Simulation summary

compound; system; functional; remark; initial-state oxygen 1s core-electron binding energy minus its mean value in the film without defects [eV]; O 1s BE shift (initial state only, same atom, defective minus pristine) [eV]
a-InGaZnO4 (low density, 4.75 g/cc); "O atom (bonded to 1 Ga and 2 Zn; 3.88 Å from the defect) at an O vacancy holding one H (charge +1; as H on metal; the missing O was bonded to 2 In and 1 Ga; nearest metals Ga at 1.8 Å, In at 2.3 Å, In at 2.7 Å, Zn at 3.2 Å and In at 3.5 Å)"; r2SCAN meta-GGA; "not checked against measurements; a learned potential made the glass; without the cell's charged background, about 0.2 eV higher per unit of positive charge; with the core hole its sign may differ"; 0.41; 0.06
amorphous In-Ga-Zn oxide (In:Ga:Zn = 1:3:2); "O atom (bonded to 1 Ga and 2 Zn; 3.19 Å from the defect) at an O vacancy (charge +2; the missing O was bonded to 3 Ga; nearest metals Ga at 1.9 Å, Ga at 1.9 Å, Ga at 2.4 Å, Zn at 2.7 Å and Zn at 3.1 Å)"; r2SCAN meta-GGA; "not checked against measurements; a learned potential made the glass; without the cell's charged background, about 0.2 eV higher per unit of positive charge; with the core hole its sign may differ"; -0.30; 0.13
amorphous In-Zn oxide (In:Zn = 1:1); "O atom (bonded to 2 In and 2 Zn; 2.90 Å from the defect) at an O vacancy holding two H (charge 0; as two H on metals; the missing O was bonded to 4 In; nearest metals In at 2.1 Å, In at 2.2 Å, In at 2.2 Å, In at 2.3 Å and Zn at 3.5 Å)"; r2SCAN meta-GGA; "not checked against measurements; a learned potential made the glass; with the core hole its sign may differ"; -0.27; -0.03
amorphous ternary oxide containing indium and gallium in a mole ratio of 1 to 1; "O atom (bonded to 1 In and 2 Ga; to 3 Ga without the defect; 1.52 Å from the defect) at an O vacancy (charge +2; the missing O was bonded to 1 In and 2 Ga; nearest metals Ga at 1.7 Å, Ga at 1.8 Å, In at 2.1 Å, Ga at 3.0 Å and Ga at 3.2 Å)"; r2SCAN meta-GGA; "not checked against measurements; a learned potential made the glass; without the cell's charged background, about 0.2 eV higher per unit of positive charge; with the core hole its sign may differ"; -0.07; -0.44
amorphous ternary oxide containing gallium and zinc in a mole ratio of 1 to 5; "O atom (neighbours Zn at 1.90 Å (which has 3 O), Zn at 1.92 Å (3 O), Zn at 1.97 Å (4 O), Zn at 2.08 Å (4 O); 2.61 Å from the defect) at an O vacancy (charge +2; the missing O was bonded to 1 Ga and 3 Zn; nearest metals Zn at 2.3 Å, Zn at 2.4 Å, Ga at 2.7 Å, Zn at 2.7 Å and Zn at 3.2 Å)"; r2SCAN meta-GGA; "not checked against measurements; a learned potential made the glass; without the cell's charged background, about 0.2 eV higher per unit of positive charge; with the core hole its sign may differ"; 1.43; 0.87
amorphous In-Ga-Zn-O (In:Ga:Zn = 2:1:1); "O atom (bonded to 2 In and 1 Zn; 3.30 Å from the defect) at interstitial H (charge -1; as H on metal; nearest metals In at 1.7 Å, Zn at 2.3 Å, Ga at 3.0 Å, In at 3.4 Å and In at 3.4 Å)"; r2SCAN meta-GGA; "not checked against measurements; a learned potential made the glass; usually not the lowest form at this charge; without the cell's charged background, about 0.2 eV higher per unit of positive charge; with the core hole its sign may differ"; -0.09; 0.04
amorphous In-Ga-Zn-O (In:Ga:Zn = 4:2:3); "O atom (bonded to 1 In and 2 Ga; 2.65 Å from the defect) at interstitial H (charge -1; as H on metal; nearest metals In at 1.8 Å, Ga at 2.3 Å, Ga at 2.7 Å, Zn at 2.8 Å and Zn at 3.0 Å)"; r2SCAN meta-GGA; "not checked against measurements; a learned potential made the glass; usually not the lowest form at this charge; without the cell's charged background, about 0.2 eV higher per unit of positive charge; with the core hole its sign may differ"; 0.58; 0.30
amorphous In-Ga-Zn oxide (In:Ga:Zn = 1:2:1); "O atom (bonded to 1 In, 1 Ga and 2 Zn; 3.16 Å from the defect) at an O vacancy (charge 0; the missing O was bonded to 1 In, 2 Ga and 1 Zn; nearest metals Ga at 1.6 Å, In at 1.6 Å, Zn at 1.9 Å, Ga at 3.2 Å and Ga at 3.2 Å)"; r2SCAN meta-GGA; "not checked against measurements; a learned potential made the glass; includes a lasting rearrangement of the glass; with the core hole its sign may differ"; -0.13; 0.15
amorphous ternary oxide containing gallium and zinc in a mole ratio of 1 to 2; "O atom (bonded to 1 Ga and 3 Zn; 2.89 Å from the defect) at an O vacancy holding one H (charge +1; as H on metal; the missing O was bonded to 4 Zn; nearest metals Zn at 1.8 Å, Zn at 2.0 Å, Zn at 2.5 Å, Zn at 3.0 Å and Ga at 3.0 Å)"; r2SCAN meta-GGA; "not checked against measurements; a learned potential made the glass; without the cell's charged background, about 0.2 eV higher per unit of positive charge; with the core hole its sign may differ"; 0.57; 0.27
amorphous In-Ga oxide (In:Ga = 2:1); "O atom (bonded to 2 In and 1 Ga; 3.74 Å from the defect) at an O vacancy (charge +2; the missing O was bonded to 1 In and 2 Ga; nearest metals Ga at 2.3 Å, Ga at 2.4 Å, In at 2.4 Å, Ga at 3.1 Å and Ga at 3.1 Å)"; r2SCAN meta-GGA; "not checked against measurements; a learned potential made the glass; the structure isn't a minimum in HSE06; includes a lasting rearrangement of the glass; without the cell's charged background, about 0.2 eV higher per unit of positive charge; with the core hole its sign may differ"; -0.15; 0.29
amorphous In-Ga-Zn-O (In:Ga:Zn = 3:1:2); "O atom (bonded to 4 In; 3.05 Å from the defect) at interstitial H (charge -1; as H on metal; nearest metals Zn at 1.7 Å, In at 1.9 Å, Ga at 2.4 Å, Zn at 3.2 Å and In at 3.3 Å)"; r2SCAN meta-GGA; "not checked against measurements; a learned potential made the glass; usually not the lowest form at this charge; without the cell's charged background, about 0.2 eV higher per unit of positive charge; with the core hole its sign may differ"; 0.34; -0.07
amorphous ternary oxide containing indium and gallium in a mole ratio of 1 to 5; "O atom (bonded to 3 Ga; 3.11 Å from the defect) at an O vacancy (charge 0; the missing O was bonded to 3 Ga; nearest metals Ga at 1.5 Å, Ga at 1.6 Å, Ga at 2.2 Å, Ga at 3.5 Å and Ga at 3.9 Å)"; r2SCAN meta-GGA; "not checked against measurements; a learned potential made the glass; with the core hole its sign may differ"; -0.64; -0.42
amorphous In-Ga-Zn-O (In:Ga:Zn = 10:1:1); "O atom (bonded to 3 In and 1 Zn; 3.06 Å from the defect) at an O vacancy holding two H (charge 0; as two H on metals; the missing O was bonded to 4 In; nearest metals In at 2.1 Å, In at 2.2 Å, In at 2.3 Å, In at 2.3 Å and In at 3.4 Å)"; r2SCAN meta-GGA; "not checked against measurements; a learned potential made the glass; with the core hole its sign may differ"; 0.12; 0.02
amorphous In-Ga-Zn-O (In:Ga:Zn = 5:1:6); "O atom (bonded to 2 In and 2 Zn; 3.70 Å from the defect) at interstitial H (charge +1; as a hydroxyl; nearest metals In at 2.6 Å, In at 2.6 Å, In at 2.7 Å, In at 2.8 Å and Zn at 3.5 Å)"; r2SCAN meta-GGA; "not checked against measurements; a learned potential made the glass; includes a lasting rearrangement of the glass; without the cell's charged background, about 0.2 eV higher per unit of positive charge; with the core hole its sign may differ"; 0.07; 0.06
amorphous In-Ga-Zn-O (In:Ga:Zn = 1:4:1); "O atom (bonded to 1 In and 2 Ga; 2.69 Å from the defect) at an O vacancy holding two H (charge 0; as two H on metals; the missing O was bonded to 3 Ga; nearest metals Ga at 1.8 Å, Ga at 2.0 Å, Ga at 2.4 Å, Ga at 2.8 Å and Zn at 3.2 Å)"; r2SCAN meta-GGA; "not checked against measurements; a learned potential made the glass; with the core hole its sign may differ"; 0.15; -0.15
amorphous In-Ga-Zn-O (In:Ga:Zn = 5:1:3); "O atom (bonded to 3 In; 2.89 Å from the defect) at an O vacancy (charge 0; the missing O was bonded to 1 Ga and 2 Zn; nearest metals Ga at 1.6 Å, Zn at 1.7 Å, Zn at 1.8 Å, In at 3.0 Å and Ga at 3.4 Å)"; r2SCAN meta-GGA; "not checked against measurements; a learned potential made the glass; with the core hole its sign may differ"; -0.12; 0.04